According to r2SCAN meta-GGA, Ni$_6$ZnP$_3$ [Cmc2$_1$, orthorhombic] has a closest Ni–P contact distance of 2.16 Å and a closest Ni–Zn contact distance of 2.47 Å.
At the r2SCAN meta-GGA level, Ba2Ir2ZnSn3 [Cm] shows a closest Ir–Zn contact distance of 2.62 Å, a closest Ir–Sn contact distance of 2.69 Å and a closest Ba–Ir contact distance of 3.22 Å.
According to r2SCAN meta-GGA, La$_8$Pd$_5$Pt [I$\bar{4}$, tetragonal] has a closest La–Pt contact distance of 2.90 Å and a closest La–Pd contact distance of 2.92 Å.
At the r2SCAN meta-GGA level, CoAu$_4$Zn$_5$ [P4/mmm, tetragonal] shows a closest Co–Zn contact distance of 2.56 Å and a closest Au–Zn contact distance of 2.71 Å.
According to r2SCAN+rVV10, C$_{12}$H$_8$S$_4$ [P$\bar{1}$, triclinic] has a closest C–H contact distance of 1.08 Å, a C–C nearest-neighbor distance of 1.39 Å and a closest C–S contact distance of 1.77 Å.
At the r2SCAN meta-GGA level, Co$_3$Zn [P4/mmm, tetragonal] shows a Co–Co nearest-neighbor distance of 2.46 Å and a Zn–Zn nearest-neighbor distance of 2.55 Å.
According to r2SCAN meta-GGA, Mg$_4$NiRh [I422, tetragonal] has a closest Mg–Ni contact distance of 2.65 Å and a closest Mg–Rh contact distance of 2.65 Å.
At the r2SCAN+rVV10 level, C5H11IN2OS [P-1] shows a closest H–I contact distance of 2.56 Å.
According to r2SCAN meta-GGA, Ti$_4$Nb$_4$Zn [I4/mmm, tetragonal] has a closest Ti–Zn contact distance of 2.78 Å and a closest Ti–Nb contact distance of 2.79 Å.
According to r2SCAN meta-GGA, La2PtAu3Zn4 [P-4m2] has a closest Au–Zn contact distance of 2.51 Å, a closest Pt–Zn contact distance of 2.56 Å and a closest La–Pt contact distance of 3.29 Å.
At the r2SCAN+rVV10 level, MnTiTe4 [P-3m1] shows a closest Mn–Te contact distance of 2.69 Å and a closest Ti–Te contact distance of 2.77 Å.
At the r2SCAN meta-GGA level, BaRhPd$_2$Ga$_4$ [R$\bar{3}$m, rhombohedral] shows a closest Pd–Ga contact distance of 2.60 Å, a closest Rh–Ga contact distance of 2.61 Å and a closest Ba–Ga contact distance of 3.37 Å.
At the r2SCAN+U+rVV10 level, CuAs$_2$F$_8$ [C2/m, monoclinic] shows a closest As–F contact distance of 1.77 Å and a closest Cu–F contact distance of 1.80 Å.
At the r2SCAN meta-GGA level, La$_4$PtCu$_3$ [Pmm2, orthorhombic] shows a Cu–Cu nearest-neighbor distance of 2.69 Å, a closest Pt–Cu contact distance of 2.82 Å, a closest La–Cu contact distance of 2.98 Å and a closest La–Pt contact distance of 3.07 Å.
According to r2SCAN meta-GGA, VRh$_6$Pd [P4/mmm, tetragonal] has a Rh–Rh nearest-neighbor distance of 2.64 Å, a closest V–Rh contact distance of 2.64 Å and a closest Rh–Pd contact distance of 2.69 Å.
According to r2SCAN meta-GGA, BaIrCu$_2$ [R3m, rhombohedral] has a closest Ir–Cu contact distance of 2.50 Å, a Cu–Cu nearest-neighbor distance of 2.51 Å and a closest Ba–Cu contact distance of 2.94 Å.